First-principles data

formula; space group; functional; remark; result
MoTeSe on PtSeS; -; r2SCAN+rVV10; -; "binding energy 16.2 meV/Å²; spacing 3.35 Å; interface dipole -0.0944 eV"
film of CuGaS2 (103) on Al4CO4 (110); -; r2SCAN+rVV10; -; "work of separation 0.966 J/m²; shortest distance across 1.87 Å; interface dipole 0.667 eV"
ZnAlAsSe; Pmn21; DFT (r2SCAN); -; energy of formation -0.74 eV per atom
film of t-HfO2 (001) on Ag2BaSnS4 (001); -; r2SCAN+rVV10; -; "work of separation 0.550 J/m²; shortest distance across 2.31 Å; interface dipole 0.340 eV"
monolayer WSe2 stacked on monolayer Mo0.5W0.5Se2; -; r2SCAN+rVV10 with HSE06 band edges; -; electron barrier from the lower sheet into the upper 0.152 eV
Ga3Y; Pm-3m, cubic; DFT (r2SCAN); -; "density 6.46 g/cm³; energy above competing phases 53 meV/atom; cohesive energy 3.70 eV/atom; states at Fermi level 0.43 per eV per atom"
Ir3Rh on a-ZrO2; -; r2SCAN with HSE06 band edges; "a learned potential made the glass; doubtful"; hole barrier 3.17 eV
film of Li (100) on W2C (111); -; r2SCAN+rVV10; -; "work of separation 2.66 J/m²; shortest distance across 2.01 Å; contact potential -1.41 eV"
interface between Au (001) and MgWO4 (010); -; r2SCAN+rVV10 with HSE06 band edges; -; electron barrier 1.49 eV
amorphous SiO2/HfO2 with an oxide layer of 75% Sn and 25% Tl; -; DFT (r2SCAN); a learned potential made the glass; "threshold shift -0.327 V; added thickness 2.77 Å; energy per cation from its crystalline oxide 0.290 eV"
film of Ge2As2Te5 (0001) on rhombohedral Al2O3 (0001); -; r2SCAN+rVV10; -; "work of separation 0.491 J/m²; shortest distance across 2.92 Å; interface dipole -0.946 eV"
film of Ca2SiO4 (100) on La2SiO5 (100); -; r2SCAN+rVV10; -; "work of separation 1.16 J/m²; shortest distance across 2.30 Å; interface dipole -0.333 eV"
film of LuIr2 (111) on HfB2 (0001), coincidence cell 3; -; r2SCAN+rVV10; -; "work of separation 6.26 J/m²; shortest distance across 2.32 Å; contact potential -2.24 eV"
Pd(111) on HfO2(101) (tetragonal zirconia structure); -; r2SCAN+rVV10; this method failed a lab check: a work of adhesion's change between two substrates; "work of separation 1.33 J/m²; work of adhesion (at most twice the metal's surface energy) 1.33 J/m²; contact angle 107 degrees"
P4mm BaTiO3(100) on P42/nmc HfO2(001); -; r2SCAN+rVV10; -; "work of separation 1.51 J/m²; shortest distance across 1.94 Å"
PbHfO3/Ca0.5Pb0.5HfO3 on PbHfO3(001); -; a dielectric-dependent hybrid with spin–orbit coupling; this method failed a lab check: barrier for electrons; electron barrier from the first layer into the second 1.07 eV